DFT results

unsupported 5-cation-layer HfO<sub>2</sub> (011) slab cleaved from the monoclinic P21/c phase, clean surface
functional: r²SCAN on r²SCAN+rVV10 geometries
remark: not checked against measurements
specific surface energy (mean of both faces): 1.91 J/m^2
ΔE vs. bulk monoclinic (P21/c): 888.3 meV per cation
vacuum-level difference ΔE<sub>vac</sub> between the two sides (absolute value): 0.59 eV

I2 on Si-terminated hexagonal MoSi<sub>2</sub>(10-11)
functional: rev-vdW-DF2
remark: this method missed its lab check on binding energies; some starts fell apart, so it may be short-lived
adsorption free energy in the harmonic approximation at 200 °C and 10 Pa: 0.19 eV
adsorption free energy in the harmonic approximation at 300 °C and 10 Pa: 0.42 eV
adsorption free energy in the harmonic approximation at 400 °C and 10 Pa: 0.65 eV

Ge:P (Fd-3m, [P] = 6.8×10²⁰ cm⁻³, 1.56% of Ge sites), periodic neutral impurities, r2SCAN lattice of the undoped host, spin-orbit coupling neglected, conduction band minimum taken at the L point
functional: LAK on r²SCAN geometries
remark: the same calculation in HSE06 missed its lab check; the sampled k-points may miss some valleys
Fermi level position above the VBM: 1.063 eV
increase in the optical gap ΔE<sub>g</sub>,opt: 0.305 eV
electron optical effective mass: 0.188 m_0
bare free-carrier plasmon energy: 2.24 eV

atomic N adsorbed on Si0.5Ge0.5(100)-(2×1), with one Cl on each dimer atom, coverage of 0.82 × 10¹⁴ cm⁻²
functional: rev-vdW-DF2//r²SCAN+rVV10
remark: not checked against measurements; one random arrangement of the alloy; a bond of the surface opens
adsorbate binding energy E<sub>b</sub> (more negative = stronger binding): -4.96 eV
E<sub>ads</sub> (vs. ½ N<sub>2</sub>): 0.20 eV

B<sub>6</sub>P in R-3m, no. 166
functional: r²SCAN+rVV10//rev-vdW-DF2
remark: not checked against measurements
ΔG<sub>f</sub> at T = 200 °C (harmonic, reference states: α-B, black P): -0.313 eV/atom
ΔG<sub>f</sub> at T = 300 °C (harmonic, reference states: α-B, black P): -0.311 eV/atom
ΔG<sub>f</sub> at T = 400 °C (harmonic, reference states: α-B, black P): -0.309 eV/atom

Cu in Fm-3m, no. 225, Cu-site Sc at the energy barrier top for 1/2[1-10] shear on (110)
functional: RPBE on r²SCAN geometries
remark: not checked against measurements; the reference site may not be converged
E<sub>seg</sub> at the site nearest the fault plane, negative for binding: -0.226 eV

gaseous GeFI2, name: fluorodiiodogermyl radical
functional: binary-encounter-Bethe (BEB) theory on Hartree-Fock orbitals with an ωB97M-V threshold
remark: not checked against measurements
electron-impact TICS at 70 eV: 13.5 Å²
electron-impact TICS at 100 eV: 12.6 Å²
electron-impact TICS at 200 eV: 9.44 Å²
electron-impact TICS at 500 eV: 5.34 Å²
electron-impact TICS at 1000 eV: 3.19 Å²

gas-phase ion-pair formation e⁻ + BF3(PMe3) → BF3⁻ + PMe3⁺ + e⁻
functional: r²SCAN-D4//ωB97X-D3(BJ)
remark: not checked against measurements
thermochemical threshold at 0 K: 8.67 eV

gas-phase ion-pair formation e⁻ + ScCl2(SMe) → ScCl2⁺ + SMe⁻ + e⁻
functional: B2GP-PLYP-D3(BJ)//ωB97X-D3(BJ)
remark: not checked against measurements
thermochemical threshold at 0 K: 9.17 eV

hydroxylated (-111) face of monoclinic-phase ZrO<sub>2</sub> bearing 4.5 bridging OH groups per square nanometer, Cl atom (bonded to Hf; one of 2 alike) of intact adsorbed HfCl4, coverage 0.75 × 10¹⁴ cm⁻²
functional: r²SCAN+rVV10
remark: a bond of the surface opens
Cl–Hf bond length: 2.37 angstrom
vertical offset Δz from the highest non-H atom of the pre-adsorption surface: 3.6 angstrom

a-InGaZnO<sub>4</sub> (6.9 OH/nm²), Si atom (in Cl4Si2; bonded to 3 Cl and Si) of the adsorbed product of the step O-H* + O-Si(SiCl3)Cl2* → (O)2Si(SiCl3)Cl* + HCl (earlier: Si2Cl6 binds at O-H and loses Cl as HCl; SiCl3 = trichlorosilyl), coverage 0.86 × 10¹⁴ cm⁻²
functional: HSE06 ΔSCF on r²SCAN+rVV10 geometries
remark: not checked against measurements; one small patch, and a learned potential made the glass; the surface is metastable, as it has a lower form; the product may have lower forms
Si 2p3/2 CLS vs. the Si site with 3 Cl and one Si as bonded neighbors in gas-phase Si<sub>2</sub>Cl<sub>6</sub>: -1.32 eV

acetone adsorbed on α-quartz SiO2(0001) with 9.7 geminal silanols per nm², coverage 0.70 × 10¹⁴ cm⁻², molecular state
functional: ωB97M-V//r²SCAN+rVV10
remark: the same calculation in r2SCAN+rVV10 missed its lab check
adsorbate binding energy E<sub>b</sub> (more negative = stronger binding): -0.54 eV

dissociative (e,2e) reaction of gas-phase H<sub>2</sub>S leading to neutral SH and the H⁺ ion
functional: ωB97M-V//ωB97X-D3(BJ)
remark: not checked against measurements
thermochemical threshold at 0 K: 17.31 eV

the second transition state in the aqueous cleavage of the Si-O bond of Si(CH3)(OH)2-OSiH3 (a cluster model of a low-k organosilicate) by H2PO4⁻, 3 further explicit waters, etchant at 1 mol/L, associative path; at this point: Si-O breaks and H transfer
functional: ωB97M-V/SMD//B3LYP-D4
Si–O(leaving group) Wiberg bond index: 0.36
partial charge on the central Si from IAO population analysis: 1.77 e
leaving-oxygen IAO charge: -0.93 e

interstitial H near the interface of Al2O3 on As-terminated In0.5Ga0.5As(001), Al<sub>2</sub>O<sub>3</sub>/In<sub>0.5</sub>Ga<sub>0.5</sub>As(001) interface 2, lower As-terminated In<sub>0.5</sub>Ga<sub>0.5</sub>As face, 1.2 Å away on the In<sub>0.5</sub>Ga<sub>0.5</sub>As side, coordinated by 1 As (q = +1) or 1 As (q = -1)
functional: TASK
remark: one site in one model; includes a wider rearrangement of the stack; the same calculation in HSE06 missed its lab check
Fermi level position above the In<sub>0.5</sub>Ga<sub>0.5</sub>As VBM where the stable charge state changes between +1 and -1: 0.47 eV

HfZrO4 in Pc, Al on Zr's site, polar orthorhombic phase, Hf and Zr in alternate (001) planes, charge +1, spin 1, about C1 symmetry, nucleus: O with 1 Al at 1.93 Å, 2 Hf at 2.13 to 2.42 Å and 1 Zr at 2.32 Å, 2.7 Å from the atom with the most spin
functional: r²SCAN on HSE06 geometries
remark: a lower, rearranged state exists; in a test radical the isotropic part was over 25% off the all-electron value
¹⁷O hyperfine coupling (A<sub>xx</sub> + A<sub>yy</sub> + A<sub>zz</sub>)/3: -3.34 MHz
anisotropic ¹⁷O hyperfine coupling constant b (A∥ = a + 2b): -4.45 MHz